Simulation summary

rev-vdW-DF2 gives the reaction MoOBr* → MoBr* + O* on Si-terminated Mo3Si(110) precovered with 17.7 Si per nm² (1.35 nm² cell) (remark: the saddle has no imaginary mode on a rigid slab; the search may have missed a lower arrangement of the layer) a Mo-O separation at the saddle point for the dissociating bond of 2.37 Å, a net Bader charge of the adsorbate at the transition state of -1.25 e and a ΔZPE‡ (forward) of -0.02 eV.
rev-vdW-DF2 gives the MoO₂(acac)2* → MoO(acac)2* + O* step on the (321) facet of Mo with a preadsorbed Al layer of 5.4 per nm² (1.67 nm² cell, acac: acetylacetonate) a Mo-O separation at the saddle point for the dissociating bond of 2.96 Å, a ν‡ (magnitude of the imaginary frequency, fixed slab) of 163 1/cm, a net Bader charge of the adsorbate at the transition state of -3.75 e and a ΔZPE‡ (forward) of 0.00 eV.